{"formula": "Sc3Zn2Ga(110) slab", "sg": "P4/mmm", "case": "slab thickness = 9.3 Å", "xc": "HSEsol", "remark": "doubtful: it includes the strain energy of another functional's geometry", "surface energy [J/m²]": 1.55}
{"formula": "InGa6As7", "sg": "R3m", "xc": "r2SCAN", "lattice constant a [Å]": 4.052, "lattice constant c [Å]": 69.57}
{"formula": "TaPd2Zn(110) slab", "sg": "P4/mmm", "case": "slab thickness = 8.0 Å", "xc": "r2SCAN", "mean distance to the nearest neighbour [Å]": 2.662, "distance between the film's outermost nuclei [Å]": 6.234, "shortest distance between two atoms [Å]": 2.630}
{"formula": "Fr2CuF5", "sg": "P4/mmm", "case": "neutral F vacancy (5-fold site), 32-site supercell", "xc": "PBEsol", "remark": "doubtful: the cell isn't fully relaxed", "density of states within about 0.4 eV of the Fermi level [states/eV per atom]": 0.272, "spin polarisation near the Fermi level [%]": 51.97, "net spin moment of the cell [μB]": 3.002, "largest spin moment on one atom [μB]": 0.825}
{"formula": "Ba3LaSn2O9", "sg": "P-3m1", "case": "Sn-site Ga, 1 out of 4", "xc": "vdW-DF2", "remark": "doubtful: it includes the strain energy of another functional's geometry", "substitution energy [eV]": 1.42}
{"formula": "ordered HfTe0.5Se2.5", "sg": "Pm", "xc": "rVV10", "density of states within about 0.4 eV of the Fermi level [states/eV per atom]": 0.218, "shear modulus (Hill average) [GPa]": 20.22, "Young's modulus (Hill average) [GPa]": 51.77, "highest zone-centre vibration of the computed cell [cm⁻¹]": 216.6, "energy of mixing from HfTe3 and HfSe3 in the P-1 structure [meV/atom]": -8.041, "Poisson's ratio (Hill average)": 0.280}
{"formula": "Ca6AuAg", "sg": "I4/mmm", "xc": "optB88-vdW", "remark": "doubtful: it includes the strain energy of another functional's geometry", "formation energy [eV per atom]": -0.32}
{"formula": "SrSnF6", "sg": "Fm-3m", "xc": "LDA", "remark": "doubtful: it includes the strain energy of another functional's geometry", "formation energy [eV per atom]": -3.25}
{"formula": "NiAs-type ScTe", "sg": "P63/mmc", "case": "Sb substituting for Sc, 1 in 18", "xc": "r2SCAN", "density of states within about 0.4 eV of the Fermi level [states/eV per atom]": 0.723}
{"formula": "Cd2Zn3S5", "sg": "Cm", "case": "(010) surface, 5.8 Å film", "xc": "HSE06", "calculated smallest direct gap [eV]": 3.132}
{"formula": "ZnAlSbTe", "sg": "R3m", "case": "(11-20) surface, 8.7 Å film", "xc": "LDA", "electron affinity [eV]": 3.86}
{"formula": "Cd4SeSTe2", "sg": "I-4", "xc": "SevenNet-l3i5 (machine-learned potential)", "formation energy [eV per atom]": -0.54}
{"formula": "Ba2MnZn2As2O2", "sg": "I4/mmm", "case": "neutral Ba-on-Mn antisite, 36-site supercell", "xc": "LDA", "density of states within about 0.4 eV of the Fermi level [states/eV per atom]": 0.226, "spin polarisation near the Fermi level [%]": -46.53, "net spin moment of the cell [μB]": 12.71, "largest spin moment on one atom [μB]": 3.754}
{"formula": "SrLaCo", "sg": "Cmcm", "case": "(001) surface, 9.8 Å film", "xc": "vdW-DF2", "density of states within about 0.2 eV of the Fermi level [states/eV per atom]": 1.086}
{"formula": "ordered InAs0.25Sb0.75", "sg": "Pm", "case": "neutral Sb vacancy (site 1 of 3), 32-site supercell", "xc": "HSE06", "calculated widest gap near the Fermi level [eV]": 0.346, "calculated gap between filled and empty levels [eV]": 0.000}
{"formula": "ErTiGe(001) slab", "sg": "P4/nmm", "case": "slab thickness = 7.6 Å", "xc": "r2SCAN+SOC", "density of states within about 0.2 eV of the Fermi level [states/eV per atom]": 1.103, "largest spin moment on one atom [μB]": 2.518, "largest orbital moment on one atom, in size [μB]": 2.156}
{"formula": "RhPtNiAl3(110) slab", "sg": "P4mm", "case": "slab thickness = 6.2 Å", "xc": "r2SCAN", "density of states within about 0.2 eV of the Fermi level [states/eV per atom]": 0.451}
{"formula": "BiSb2GaTe6", "sg": "Cm", "case": "sheet, 2 layers", "xc": "rVV10", "ionization potential [eV]": 5.01}
{"formula": "V5Al2C3", "sg": "R-3m", "case": "neutral C vacancy (site 1 of 2), 40-atom cell, from the pure elements", "xc": "PET-OMat-S (machine-learned potential)", "formation energy [eV]": 2.71}
{"formula": "SnTaNbO6(010) slab", "sg": "Cm", "case": "slab thickness = 3.8 Å", "xc": "PBEsol", "electron affinity [eV]": 3.63}
{"formula": "Sr4Ir2Cd3In", "sg": "Cm", "xc": "HSE06", "volume [Å³ per atom]": 29.0}
{"formula": "Bi3AsSe3(010) slab", "sg": "P2_1/m", "case": "slab thickness = 8.4 Å", "xc": "r2SCAN", "ionization potential [eV]": 5.14}
{"formula": "ordered Hf0.2Ti0.8C(001) slab", "sg": "I4/m", "case": "slab thickness = 8.7 Å", "xc": "HSE06", "calculated band gap [eV]": 0.00}
{"formula": "Mg3RhAl3Si2", "sg": "P31m", "case": "neutral Rh-on-Si antisite, 54-site supercell", "xc": "r2SCAN", "mean outward shift of the defect site's first shell of neighbours [Å]": -0.063, "largest shift of a host atom [Å]": 0.070}